DFT results

formula, system, functional, remark, average bond length for the stretching mode [Å]
α-cristobalite SiO2(101) with 4.9 single silanols per nm², "band of the C-O stretch of CO bonded to Ru (the lower in wavenumber of 2 such; one mode per cell) at the reacting site after the step O-H* + RuCpEt(CO)2 → O-Ru(C5H5)(CO)2* + C2H6, 1.6 nm² cell", DFT (PBEsol), the product may have lower forms, 1.160